DFT results

formula, space group, method, result
intermetallic MoWIrNi, Fmmm, PBEsol, longitudinal speed of sound in a polycrystal 5.619 km/s; transverse speed of sound in a polycrystal 3.006 km/s; elastic Debye temperature 416.6 K
ordered Sn₀.₅Ge₂.₅Pb, R3m, WC, density of states within about 0.2 eV of the Fermi level 0.312 states/eV per atom